Simulation summary

Crystal  Symmetry  Theory  Remark  Bulk modulus K [GPa]
B2 InPd  -  DFT (PBEsol)  -  136
CaInAl  P-62m  DFT (PBEsol)  -  47
RhIr7  Fm-3m  GFN1-xTB (tight binding)  -  211
BaSr3Hg4In4  Pm  PET-OMat-S (machine-learned potential)  -  32
ScZrZn  P4/nmm  SevenNet-l3i5 (machine-learned potential)  -  84
TaNi2P2  P-3m1  DFT (PBEsol)  -  210
Sc2InAlN4  P3m1  DFT (PBEsol)  -  148
Cs2MoCl5  P4/mmm  HISS  not the ground state  12